Simulation summary

decomposition of SiH2Cl2* to SiH2Cl* + Cl* over silicon-terminated tetragonal WSi2(112) with preadsorbed oxygen (12.9 atoms/nm²), surface cell area 1.24 nm² / harmonic transition-state theory on rev-vdW-DF2 (remark: this method missed its lab check on clean surfaces' barriers; the surface itself rearranges; the barrier may be too high, as the path starts above the reactants' lowest state; the layer rearranges into a higher form than its reference, and a lower one may exist; may include a further rebuilding of the surface) / log10 of the forward rate constant in s⁻¹ (200 °C) -15.6 / log10 of the forward rate constant in s⁻¹ (300 °C) -10.8 / log10 of the forward rate constant in s⁻¹ (400 °C) -7.4 / log10 of the backward rate constant in s⁻¹ (300 °C, per site at unit coverages) -12.6
reaction IrCl(CO)* → IrCl* + CO* on Si-terminated IrSi(011) (axes b < a < c) precovered with 2.5 Cl per nm², surface cell area 1.57 nm² / harmonic transition-state theory on RPBE//rev-vdW-DF2 (remark: an adsorbed state may be short-lived) / log10 of the forward rate constant in s⁻¹ (200 °C) 3.9 / log10 of the forward rate constant in s⁻¹ (300 °C) 5.4 / log10 of the forward rate constant in s⁻¹ (400 °C) 6.5
the reaction CH3F* → CH3* + F* on Al-terminated D023-ZrAl3(110) / harmonic transition-state theory on rev-vdW-DF2 (remark: this method missed its lab check on barriers) / log10 of the forward rate constant in s⁻¹ (200 °C) 8.7 / log10 of the forward rate constant in s⁻¹ (300 °C) 9.4 / log10 of the forward rate constant in s⁻¹ (400 °C) 10.0 / log10 of the backward rate constant in s⁻¹ (300 °C, per site at unit coverages) -12.0 / log10 of the reaction probability per collision from the gas (300 °C) -2.9
the reaction AlH(CH3)2* → Al(CH3)2* + H* on Al/Ru-terminated RuAl(110) / harmonic transition-state theory on RPBE//rev-vdW-DF2 (remark: it probably has a faster way to split) / log10 of the forward rate constant in s⁻¹ (200 °C) 12.5 / log10 of the forward rate constant in s⁻¹ (300 °C) 12.9 / log10 of the forward rate constant in s⁻¹ (400 °C) 13.1 / log10 of the backward rate constant in s⁻¹ (300 °C, per site at unit coverages) 12.1 / log10 of the reaction probability per collision from the gas (300 °C) 0.0